When tetragonal GePoO4(101) surface (I4_1/a) is calculated with DFT (r2SCAN), the surface energy is 0.8 J/m².
When orthorhombic Be3ZnMgS5 (Imm2) (temperature: 300, grain: 20) is calculated with Boltzmann equation in PET-MAD, on a structure that the potential relaxed and DFT didn't, the share of the lattice thermal conductivity that is tunnelling between modes at 300 K by the Boltzmann equation in a learned potential is 0.56 %, the share of the heat-carrying phonons' scattering that is by four-phonon collisions at 300 K by the Boltzmann equation in a learned potential is 5.6 %, the free path beyond which half of the heat is carried at 300 K by the Boltzmann equation in a learned potential is 61.6 nm, the lattice thermal conductivity along a at 300 K by the Boltzmann equation in a learned potential is 27.42 W/(m K), the lattice thermal conductivity along b at 300 K by the Boltzmann equation in a learned potential is 28.04 W/(m K) and the lattice thermal conductivity along c at 300 K by the Boltzmann equation in a learned potential is 11.90 W/(m K).
We ran DFT (r2SCAN) on Si2As2O7 (P3) and found that its magnetic moment is 0.0 μB per atom.
We ran DFT (r2SCAN) on monoclinic Be5Ti4Si3 (P2/m) and found that its shear modulus is 151 GPa and its Young's modulus is 341 GPa.
When tetragonal AlCoMgO4 (P4_122) (temperature: 300) is calculated with Boltzmann equation in PET-MAD, on a structure that the potential relaxed and DFT didn't, the mean lattice thermal conductivity at 300 K by the Boltzmann equation in a learned potential is 40.28 W/(m K), the lattice thermal conductivity in its best direction at 300 K by the Boltzmann equation in a learned potential is 44.53 W/(m K), the lattice thermal conductivity in its worst direction at 300 K by the Boltzmann equation in a learned potential is 38.15 W/(m K), the ratio of the best direction's lattice thermal conductivity to the worst's at 300 K by the Boltzmann equation in a learned potential is 1.17, the mean lattice thermal conductivity with one isotope of each element at 300 K by the Boltzmann equation in a learned potential is 40.63 W/(m K) and the mean width of the phonons, as a share of their frequency, at 300 K by the Boltzmann equation in a learned potential is 0.51 %.
When ReB (P63/mmc) is calculated with DFT (r2SCAN), the magnetic moment is 0.0 μB per atom.
When tetragonal BeSi2CN2 (I-4m2) is calculated with hybrid DFT (HSE06), the theoretical least direct gap is 3.69 eV, the density is 3.27 g/cm³ and the energy above competing phases is 52 meV/atom.
We ran r2SCAN+rVV10 on triclinic Ga3OBr5(110) surface (P-1) and found that its surface energy is 0.2 J/m².
We ran DFT (r2SCAN) on trigonal Al9AuPt8Ta8Hf (P31m) and found that its bulk modulus is 182 GPa.
We ran DFT (r2SCAN) on TiMn20Si7 (R-3) and found that its magnetic moment is 0.1 μB per atom.
We ran DFT (r2SCAN) on the (001) surface of Lu3B5O12 (Pmna) (another cut) (remark: may be polar) and found that its surface energy is 2.1 J/m².
We ran r2SCAN+U on triclinic V2Cu5O8 (P-1) and found that its volume is 13 Å³ per atom.
When trigonal AgYSe2 (P3m1) is calculated with DFT (r2SCAN), the density is 5.58 g/cm³, the energy above competing phases is 19 meV/atom and the cohesive energy is 4.43 eV/atom. As measured, AgYSe2 (orthorhombic, AgErSe2 type, P212121) has a density of 5.79 g/cm³ (X-ray density).
We ran DFT (PBEsol) on cubic ReWTi2 (Fm-3m) and found that its density is 12.86 g/cm³, its energy above competing phases is 119 meV/atom and its states at Fermi level is 1.37 per eV per atom.
When Be2SiC2 (P-4m2) is calculated with DFT (r2SCAN), the magnetic moment is 0.0 μB per atom.
We ran DFT (PBEsol) on the (11-22) surface of Tm5Pb3Ge (P63/mcm) and found that its surface energy is 1.1 J/m².
We ran r2SCAN+rVV10 on trigonal Bi4Mg5Ca (P-3m1) and found that its volume is 29 Å³ per atom.
When cubic RuMgScSb (F-43m) is calculated with DFT (r2SCAN), the largest atomic moment is 0.80 μB, the magnetisation is 0.00 T, the size of the spin polarisation at Fermi level is 0.00 % and the lead of parallel spins over the best other order is -13.4 meV per magnetic atom.
When hexagonal CuNiSi(10-13) surface (P6_3/mmc) (no spin) is calculated with DFT (r2SCAN), the surface energy is 1.4 J/m².
We ran phonons alone in r2SCAN, at 300 K on KSrAg2Sb2 (P-3m1) and found that its mean free path of electrons at 300 K in r2SCAN is 19.8 nm.
When RbAg3Au2 (P6/mmm) is calculated with DFT (r2SCAN), the formation energy is -0.1 eV per atom.
When rhombohedral VMgO3 (R3c) is calculated with DFT (r2SCAN), the theoretical least direct gap is 0.28 eV.
We ran DFT (r2SCAN) on orthorhombic Sn2S (Imma) and found that its density is 4.29 g/cm³, its energy above competing phases is 178 meV/atom, its cohesive energy is 3.31 eV/atom and its states at Fermi level is 0.03 per eV per atom.
When pyrite-type germanium oxide is calculated with DFT (r2SCAN), the bulk modulus is 281 GPa. Measurements on GeO2 (rutile structure, P42/mnm) find a bulk modulus of 257.6 GPa (298 K, adiabatic).
When tetragonal Ag4Sc (I4/m) is calculated with DFT (r2SCAN), the density is 8.91 g/cm³, the energy above competing phases is -12 meV/atom, the cohesive energy is 3.29 eV/atom and the states at Fermi level is 0.36 per eV per atom.
We ran HSEsol on Ag2ZnO2 (I4/mmm) and found that its formation energy is -0.6 eV per atom.
When PaTe5 (Cmcm) is calculated with r2SCAN+rVV10, the volume is 37 Å³ per atom.
When Mg3SbN (Pm-3m) is calculated with DFT (r2SCAN), the magnetic moment is 0.0 μB per atom.
We ran r2SCAN+rVV10 on Li2Ag4PbBr8 (C2/m) and found that its shear modulus is 12 GPa and its Young's modulus is 31 GPa.
We ran DFT (r2SCAN) on monoclinic aluminium oxide (C2/m) and found that its static dielectric constant is 8. Measurements on Al2O3 (alumina) find a static permittivity of 9.4 (polycrystal).
We ran DFT (r2SCAN) on tetragonal OsMo4Si3 (I4/mcm) and found that its magnetic moment is 0.0 μB per atom.
We ran hybrid DFT (HSE06) on monoclinic SbAs3O6 (P2_1) and found that its formation energy is -1.2 eV per atom.